Computed values

near-interfacial oxygen vacancy in the HfSiO₄/Si(001) system, 2.7 Å into the amorphous HfSiO4 from interface 1, the upper (001) face of Si against HfSiO4, total charge 0, reaction: the O vacancy + H2 → 2 H on its cations
functional: r2SCAN + harmonic transition-state theory
remark: one path at one site in one model; the end differs between HSE06 and r2SCAN; only H's modes are counted; no tunnelling; not checked against measurements
reverse H/D kinetic isotope effect at 125 °C: 2.6
reverse H/D kinetic isotope effect at 400 °C: 1.9

a Ge dangling bond (backed by two Ge and one O) near the interface of Al2O3 on Ge(001), 0.3 Å into the Ge from interface 2, the lower (001) face of Ge against Al2O3, total charge 0, reaction: Ge-H → H in one of that atom's back bonds
functional: r2SCAN + harmonic transition-state theory
remark: one path at one site in one model; the products have a lower arrangement; only H's modes are counted; no tunnelling; not checked against measurements
reverse H/D kinetic isotope effect at 125 °C: 1.4
reverse H/D kinetic isotope effect at 400 °C: 1.4

regular O atom near the interface of SiO2 on Si0.75Ge0.25(001) strained to Si, 0.5 Å into the amorphous SiO2 from interface 1, total charge +1, reaction: H in a bond of the channel → H on the interface's O
functional: r2SCAN + harmonic transition-state theory
remark: one path at one site in one model; only H's modes are counted; no tunnelling; not checked against measurements
reverse H/D kinetic isotope effect at 125 °C: 5.1
reverse H/D kinetic isotope effect at 400 °C: 2.7

near-interface N-Ga3 dangling bond for HfO₂ on GaN(0001), 1.2 Å into the GaN from interface 2, the N face, (000-1), of GaN against HfO2, total charge 0, reaction: N• + H2 → N-H + H
functional: r2SCAN + harmonic transition-state theory
remark: one path at one site in one model; the released atom ends up bonded, not free; the products have a lower arrangement; only H's modes are counted; no tunnelling; not checked against measurements
reverse H/D kinetic isotope effect at 125 °C: 10.0
reverse H/D kinetic isotope effect at 400 °C: 3.7

oxygen vacancy near the interface between amorphous Al₂O₃ and ZnO(112̄0), 5.3 Å into the amorphous Al2O3 from interface 1, total charge +2, reaction: H in the O vacancy + H on a nearby anion → the vacancy + H2
functional: r2SCAN + harmonic transition-state theory
remark: one path at one site in one model; only H's modes are counted, with one too many at the saddle; no tunnelling; not checked against measurements
reverse H/D kinetic isotope effect at 125 °C: 1.1
reverse H/D kinetic isotope effect at 400 °C: 1.2

V_N defect in the interface region of Al₂SiO₅ on GaN(0001), 6.2 Å into the GaN from interface 2, the N face, (000-1), of GaN against Al2SiO5, total charge +2, reaction: H in the N vacancy → the vacancy + H on a nearby anion
functional: r2SCAN + harmonic transition-state theory
remark: one path at one site in one model; the products have a lower arrangement; only H's modes are counted; no tunnelling; not checked against measurements
reverse H/D kinetic isotope effect at 125 °C: 4.0
reverse H/D kinetic isotope effect at 400 °C: 2.4